DFT results

MnCoNi2 (R3m, No. 160) was studied in DFT-PBEsol, where its atomic volume equals 11.0 Å³ per atom.
Within DFT-PBE, NbTiSiGe (Pmmm, No. 47) (keeping the ZrTiSiGe lattice) (remark: doubtful) is found to have an average band velocity magnitude at E_F of 4.210 10⁵ m/s.
PbSnSTe (P4/mmm, No. 123) was studied in PET-OMat-S (machine-learned potential), where its lowest q = 0 optical phonon frequency ν_opt (minus sign if imaginary) equals -129.7 cm-1.
Na3Bi2 (C2/c, No. 15) (ε_[100] = +1.2%, uniaxial) was studied in DFT-PBEsol, where its strain-induced change in total energy equals 0.279 meV atom⁻¹ and its applied uniaxial stress (σ > 0 for tension) equals 0.305 GPa.